[r2SCAN meta-GGA] orthorhombic LiLa₄PdO₈ (Cmmm, #65): magnetic moment per atom = 0.00 Bohr magnetons per atom
[r2SCAN+U] tetragonal K₁₁LiMn₄O₁₆ (I4̄2m, #121): magnetic moment per atom = 0.00 Bohr magnetons per atom